crystal & symmetry & theory & result & experiment \\
\hline
In3Zr2K & I4/mmm & r2SCAN+rVV10 & volumetric mass density 5.08 g/cc; decomposition energy (negative if stable) 135 meV/atom; cohesive energy (E_coh) 3.71 eV/atom; total DOS at the Fermi energy 0.91 per eV per atom & - \\
SnAl8O14 & C2/m & DFT-r2SCAN & volumetric mass density 4.01 g/cc; decomposition energy (negative if stable) 102 meV/atom; cohesive energy (E_coh) 6.14 eV/atom & - \\
Ta2C & Pbcn & DFT-r2SCAN & volumetric mass density 15.02 g/cc; decomposition energy (negative if stable) 51 meV/atom; cohesive energy (E_coh) 8.49 eV/atom; total DOS at the Fermi energy 0.28 per eV per atom & Ta2C (hexagonal): cohesive energy 8.58 eV per atom (atomization energy from thermochemical data at 298 K); Ta2C (phase not stated): density 15.1 g/cm³ (298 K, specific gravity relative to water) \\
CsAgTe & Cmcm & HSEsol & calculated Eg (direct) 2.79 eV; calculated band gap with SOC 2.40 eV; volumetric mass density 4.94 g/cc; decomposition energy (negative if stable) 79 meV/atom & - \\